Computed values

Compound  Space group  Case  Functional  Remark  Result
half-monolayer O on Mo(110), (2×1) structure with O in threefold-coordinated hollow sites  -  recoil ejection of Mo from the surface, kick along the outward normal to Mo, 10 Mo-Mo and 2 Mo-O bonds to the surface, 1.12 Å below the highest atom, 1.12 nm² cell at 0 K  RPBE on r2SCAN geometries  the same calculation in r2SCAN missed its lab check on differences between elements' cohesive energies  energy required to fully detach neutral Mo without re-optimisation of any atomic positions 8.46 eV
gaseous AlH2(OH2)  -  name: aquadihydridoaluminium  binary-encounter-Bethe (BEB) theory on G0W0 levels//ωB97X-D3(BJ)  not checked against measurements  8 eV total electron ionisation (EI) cross-section 0.310 Å²; 10 eV total electron ionisation (EI) cross-section 0.859 Å²; 12 eV total electron ionisation (EI) cross-section 1.55 Å²; 15 eV total electron ionisation (EI) cross-section 2.73 Å²; 20 eV total electron ionisation (EI) cross-section 4.33 Å²; 30 eV total electron ionisation (EI) cross-section 6.21 Å²
monoclinic ZrO2  -  Te replacing O, charge -1, spin 1/2, on the O site with 3 Zr at a mean 2.09 Å, about C1 symmetry, nucleus: Zr with 7 O at 2.04 to 2.30 Å, 3.07 Å from the atom with the most spin  r2SCAN on HSE06 geometries  -  Voronoi spin population of the atom 0.174 electrons
planar-constrained hexagonal h-AlN with 4.17% of the cations replaced by Ga and 4.17% by Gd  -  fully relaxed, single Al44Ga2Gd2N48 SQS  r2SCAN+rVV10  the same calculation in HSE06 missed its lab check; 4f levels left out  computed band gap Eg (counting any defect levels) 3.5 eV
vapor-phase ligand redistribution HfF4 + Al(N(CH3)2)3 → Hf(N(CH3)2)F3 + Al(N(CH3)2)2F  -  -  ωB97X-D3(BJ)  -  reaction entropy change ΔS at 298 K and a pressure of 1 bar 42.2 J/(mol K); ZPE contribution to the enthalpy of reaction -0.6 kJ/mol
H2O(ads) → OH(ads) + H(ads) on Ru(0001) at a Cl precoverage of 6.9 nm⁻²  -  supercell area of 1.02 nm²  rev-vdW-DF2  -  O-H bond length in the transition state (breaking bond) 1.50 Å; imaginary frequency of the transition state (magnitude, rigid slab) 1039 cm^-1; net atomic Bader charges summed over the adsorbate in the transition state -0.34 e; change in forward activation energy on including zero-point energy -0.22 eV
otherwise clean (10-10)-oriented GaN surface  -  reaction H2(g) + C2H5* → H* + C2H6(g) (exchange with a surface group; the molecule's H atom bonds to the surface group's C atom, and the rest of the molecule stays on the surface) at a surface Ga atom, neighbouring N site occupied by H, cell area 1.32 nm²  r2SCAN+rVV10  not checked against measurements  binding energy before reaction (negative if bound) -0.16 eV; reaction energy after desorption of the gaseous product, relative to the separated reactants 0.46 eV; reaction energy ΔE, separated reactants → adsorbed products (before desorption) -0.02 eV; energy cost of desorbing the gaseous product from the surface 0.48 eV
Mg1 O1  Fm-3m, no. 225  Ti–vacancy defect pair (Ti(Mg)–V(Mg)), most stable geometry for each charge state  r2SCAN  the supercell may bias an open shell's anisotropy; not checked against measurements  biaxial strain coefficient of the defect formation energy ((001) plane, tensile positive), lowest value over all orientations, charge state -1, Fermi energy at the valence-band edge -54 meV/%; max. slope of formation energy vs. (001) biaxial tensile strain across orientational variants of the defect, q = -1, EF = VBM -19 meV/%; dE_f/dε for uniaxial stress ∥ [110] (ε > 0 in tension, q = -1, EF = E_VBM, min. over orientations) -25 meV/%; max. dE_f/dε over orientations (uniaxial stress ∥ [110], tensile ε > 0, q = -1, EF = E_VBM) -6 meV/%